DFT results

formula & space group & system & theory & calculated energy gap [eV] & lab value \\
\hline
MnCa$_2$O$_2$Cl$_2$ & I4/mmm, #139 & - & LDA+U & 0.00 & - \\
monoclinic Ag$_2$CO$_3$ & - & +1.5% shear deformation between [001] and [010] & HSE & 2.06 & unstrained Ag2CO3 (monoclinic, P21/m): band gap 2.5 eV \\